At the DD-r²SCANH level, VBiO₅ [C2/c] shows a calculated band gap of 3.0 eV.
At the r²SCAN+D3(BJ)-ATM level, BaSr₂Ca₂O₅ [C2/m] shows a mean electronic relative permittivity of 3.640 and a long-wavelength refractive index (mean over directions) of 1.908.
According to HSE06, La₄Se₃SCl₄ [Pm] has a longitudinal speed of sound in a polycrystal of 4.479 km/s, a transverse speed of sound in a polycrystal of 2.421 km/s and an elastic Debye temperature of 275.6 K.
At the PBEsol level, Rh₃Zn₅ [Cmmm] shows a bulk modulus of 174 GPa.
According to HSE06+D3(BJ), zirconium ditelluride [R3̄m] has a volume of 28 Å³ per atom.
At the rVV10 level, ZrP₂O₆F₂ [P3̄m1] (remark: without LO-TO splitting) shows a top optical phonon of 1097 cm⁻¹.
According to PET-OMat-S (machine-learned potential), Ba₂HfZrO₆ [P4/mmm] (-0.8% (001) biaxial strain) has a volume of 15 Å³ per atom.
At the optB88-vdW level, SrIrRh [Imma] shows a calculated band gap of 0.0 eV.